Calculated properties

C4CaY [Cmmm] | PET-OMat-S (machine-learned potential) | bulk modulus K 84 GPa
AgCuSe3Si [P21] | PET-OMat-S (machine-learned potential) | bulk modulus K 55 GPa